Computed values

We ran r2SCAN+rVV10 on the reaction Hf(MeCp)2Me(OMe) → C14H19HfO* + H* (by C-H scission; Hf(MeCp)2Me(OMe) = methoxo(methyl)bis(methylcyclopentadienyl)hafnium) at a full inhibitor layer of pyridine (bound by pyridine → C5H4N* + ½ H2; 4.7 per nm²) on bare (110) face of tungsten (supercell area of 1.48 nm²) (remark: the inhibitors move aside, over an unknown barrier) and found that its atoms-in-molecules (AIM) charge of the reacting W atom at the transition state is 0.09 e, its atoms-in-molecules (AIM) charge of the reacting C atom at the transition state is -0.08 e and its atoms-in-molecules (AIM) charge of the reacting H atom at the transition state is -0.24 e.